[PBEsol on rescaled r²SCAN geometries] W2N (I41/amd), free-standing 0.21 nm thick (100) film, 1 atomic layer (remark: this method missed its lab check on elements' work functions): work function Φ = 4.79 eV